Computed values

We ran rev-vdW-DF2 on NSbSe (space group P2_1/c) ((001) plane strained biaxially by +1%) and found that its maximum first-shell N–neighbour separation r_max is 1.113 Å and its strain component in the direction normal to (001) is -0.639 %.

When Ti8C2N3 (space group C2/m) (-0.75% biaxial strain in the (001) plane) is calculated with DFT (r2SCAN), the maximum first-shell N–neighbour separation r_max is 2.105 Å and the strain component in the direction normal to (001) is 0.454 %.

When Mo2N5W3 (space group Cm) ((001) plane strained biaxially by -1%) is calculated with DFT (r2SCAN), the maximum first-shell N–neighbour separation r_max is 2.253 Å and the strain component in the direction normal to (001) is 0.977 %.

We ran DFT (PBEsol) on BaMn2NP (space group Cmcm) (2.5 GPa) (remark: not the ground state) and found that its maximum first-shell N–neighbour separation r_max is 1.798 Å and its ΔV/V0 is -1.962 %.

When C12H8N2O4 (space group P-1) (2 GPa) is calculated with HSE06+D3, the maximum first-shell N–neighbour separation r_max is 1.337 Å and the ΔV/V0 is -9.471 %.

We ran DFT (r2SCAN) on Mg4Mo3N8W (space group Imm2) ((001) plane strained biaxially by -1%) and found that its maximum first-shell N–neighbour separation r_max is 2.145 Å and its strain component in the direction normal to (001) is 0.456 %.

When C6H2Br2N2O (space group P2_12_12_1) (4 GPa) is calculated with r²SCAN+D3(BJ), the maximum first-shell N–neighbour separation r_max is 1.363 Å and the ΔV/V0 is -16.69 %.

We ran r²SCAN+D3(BJ) on C8H5ClN4 (space group P-1) (3 GPa) and found that its maximum first-shell N–neighbour separation r_max is 1.336 Å and its ΔV/V0 is -15.34 %.

When C4H6I2N2Zn (space group Cmcm) is calculated with HSE06+D3, the maximum first-shell N–neighbour separation r_max is 1.148 Å.

We ran r²SCAN+rVV10 on C14H24N2NiO15P4 (space group C2/c) (1 GPa) and found that its maximum first-shell N–neighbour separation r_max is 1.347 Å and its ΔV/V0 is -3.974 %.

We ran hybrid DFT (HSE06) on Sc3InAl2N6 (space group Amm2) (-1.2% uniaxial strain along [010]) and found that its maximum first-shell N–neighbour separation r_max is 2.364 Å and its strain averaged over the two transverse directions is 0.322 %.

We ran rVV10 on C31H19N3 (space group Cc) ((001) plane strained biaxially by -0.5%) and found that its maximum first-shell N–neighbour separation r_max is 1.420 Å and its strain component in the direction normal to (001) is 0.787 %.

We ran HSE06+D3 on N (space group Immm) (3 GPa) and found that its maximum first-shell N–neighbour separation r_max is 1.101 Å and its ΔV/V0 is -26.31 %.

When HfN4VZr2 (space group Cm) (uniaxially strained by +0.75% along [100]) is calculated with DFT (PBEsol), the maximum first-shell N–neighbour separation r_max is 2.300 Å and the strain averaged over the two transverse directions is -0.200 %.

We ran HSE06+D3 on C10H6Cl2N2S2 (space group P-1) (3 GPa) and found that its maximum first-shell N–neighbour separation r_max is 1.372 Å and its ΔV/V0 is -15.78 %.

We ran r²SCAN+D3(BJ) on C28H12F4N4O2S2 (space group P-1) (3 GPa) and found that its maximum first-shell N–neighbour separation r_max is 1.156 Å and its ΔV/V0 is -12.66 %.

We ran HSE06+D3 on C8H20Cu2I2N4S4 (space group P-1) (+1.5% biaxial strain in the (010) plane) and found that its maximum first-shell N–neighbour separation r_max is 1.017 Å.

We ran r²SCAN+D3(BJ) on C5H5N3O (space group P-1) (4 GPa) and found that its maximum first-shell N–neighbour separation r_max is 1.333 Å and its ΔV/V0 is -14.67 %.

When La3MgN (space group Pmmm) ((010) plane strained biaxially by -2%) is calculated with DFT (r2SCAN), the maximum first-shell N–neighbour separation r_max is 2.620 Å and the strain component in the direction normal to (010) is 1.326 %.

We ran rVV10 on C38H40Cl6N6O2S2 (space group P-1) and found that its maximum first-shell N–neighbour separation r_max is 1.469 Å.

We ran r²SCAN+D3(BJ) on C5H3ClN2O2 (space group P1) (4 GPa) and found that its maximum first-shell N–neighbour separation r_max is 1.326 Å and its ΔV/V0 is -15.12 %.

When C10H15N3O8 (space group P1) (at 4 GPa) is calculated with HSE06+D3, the maximum first-shell N–neighbour separation r_max is 1.040 Å and the ΔV/V0 is -13.01 %.

We ran r²SCAN+D3(BJ) on C6H8N2 (space group P2_1/c) (6 GPa) and found that its maximum first-shell N–neighbour separation r_max is 1.334 Å and its ΔV/V0 is -20.05 %.

When CH8N4O4Te (space group P-1) ((100) plane strained biaxially by +2%) is calculated with r²SCAN+D3(BJ), the maximum first-shell N–neighbour separation r_max is 1.068 Å and the strain component in the direction normal to (100) is -1.478 %.

When HfLi2N6Zr3 (space group Cm) (4 GPa) is calculated with hybrid DFT (HSE06), the maximum first-shell N–neighbour separation r_max is 2.377 Å and the ΔV/V0 is -2.777 %.

When AsGa4NP2 (space group Cm) (uniaxially strained by +1.5% along [001]) is calculated with DFT (r2SCAN), the maximum first-shell N–neighbour separation r_max is 2.139 Å and the strain averaged over the two transverse directions is -0.341 %.

When C3H5N9 (space group P-1) ((001) plane strained biaxially by +1.5%) is calculated with HSE06+D3, the maximum first-shell N–neighbour separation r_max is 1.439 Å and the strain component in the direction normal to (001) is -1.303 %.

When C4H4N2O3 (space group P-1) (at 1.5 GPa) is calculated with HSE06+D3, the maximum first-shell N–neighbour separation r_max is 1.035 Å and the ΔV/V0 is -6.460 %.

We ran rVV10 on C5H5NTe3 (space group P-1) and found that its maximum first-shell N–neighbour separation r_max is 1.360 Å.

We ran HSE06+D3 on C26H8F4N4S2 (space group P2_1/c) (1.5 GPa) and found that its maximum first-shell N–neighbour separation r_max is 1.156 Å and its ΔV/V0 is -9.589 %.

When C14H10N4O4 (space group P-1) (at 1.5 GPa) is calculated with HSE06+D3, the maximum first-shell N–neighbour separation r_max is 1.332 Å and the ΔV/V0 is -9.415 %.

When C2H7N3O2 (space group P-1) is calculated with r²SCAN+D3(BJ), the maximum first-shell N–neighbour separation r_max is 1.451 Å.